First-principles data

formula & symmetry & theory & result \\
\hline
orthorhombic Rb2MgIBr3 & Immm, no. 71 & HLE17 & electron band mass 0.51 m0 \\
tetragonal PbAl2SnO6 (lead aluminum tin oxide) & P4/mmm, no. 123 & AM05 & DOS within ~0.2 eV of EF 0.242 states/eV per atom \\
monoclinic Cs2BaPb2Te4 (cesium barium lead telluride) & C2/m, no. 12 & HSE06 & mean Pb-site bond distance (CN = 5) 3.250 Å \\
tetragonal La2Co3RuGe4 (lanthanum cobalt ruthenium germanide) & P-4m2, no. 115 & PBEsol & net magnetic moment μ 0.10 μ_B/atom \\